Computed values

Ag5Pb2O6 (space group P-31m), Al dopant on a Pb site, x_Al = 25% by r2SCAN => DOS within ~0.4 eV of EF 0.065 states/eV per atom
ordered W0.125Mo0.875N (space group P-6m2), B dopant on a N site (site 4 of 4), x_B = 3.12% by r2SCAN => DOS within ~0.4 eV of EF 0.362 states/eV per atom
NbW3S4Se4 (space group P3m1) by LDA => DOS within ~0.4 eV of EF 0.202 states/eV per atom
SrCaAl2O6 (space group P4/mmm), neutral Al vacancy, 30-atom cell by r2SCAN+D3(BJ) (remark: doubtful) => DOS within ~0.4 eV of EF 0.360 states/eV per atom
Si4Ge3C (space group P-43m) by PBE => DOS within ~0.4 eV of EF 0.101 states/eV per atom, ΔH_mix relative to SiGe (F-43m) and SiC (F-43m) 268.6 meV/atom
L11 PtPd by r2SCAN (remark: doubtful) => DOS within ~0.4 eV of EF 1.480 states/eV per atom
ordered Ge0.125Si0.875 (space group R3), Sb dopant on a Ge site, 1 of 4 replaced by PBEsol => DOS within ~0.4 eV of EF 0.188 states/eV per atom
1T-TiSe2 (space group P-3m1), neutral Se vacancy, under -3.6% of biaxial strain in the (0001) plane, 27-atom cell by r2SCAN+rVV10 => DOS within ~0.4 eV of EF 0.398 states/eV per atom
TaWS3Te (space group P3m1) by rev-vdW-DF2 (remark: doubtful) => DOS within ~0.4 eV of EF 0.385 states/eV per atom
fcc Ga by revPBE => DOS within ~0.4 eV of EF 0.389 states/eV per atom
MoN (space group P6_3/mmc), W dopant on a Mo site (site 2 of 2), 1 of 16 replaced by LAK => DOS within ~0.4 eV of EF 0.371 states/eV per atom
CaMg14Nb (space group P-6m2) by PBE => DOS within ~0.4 eV of EF 0.524 states/eV per atom
ZrN (space group Immm) by PBEsol => DOS within ~0.4 eV of EF 0.335 states/eV per atom
WMoO2S2 (space group P-6m2), N dopant on a S site, 1 of 8 replaced by PBE+D3(BJ) => DOS within ~0.4 eV of EF 0.203 states/eV per atom
HfZr3N4 (space group P-6m2), C substituting for N (next to 3 Hf and 3 Zr), 1 in 16 by r2SCAN => DOS within ~0.4 eV of EF 0.252 states/eV per atom
Zr2NbMoC4 (space group C2/m), neutral Zr-on-Nb antisite, simulation box of 32 atoms by PBE => DOS within ~0.4 eV of EF 0.360 states/eV per atom